First-principles data

## RuCoRh (space group P3m1)
WC results
remark: doubtful: it includes the strain energy of another functional's geometry
alloy formation enthalpy from the P-3m1 parent compounds RuCo2 and RuRh2: 20.48 meV/atom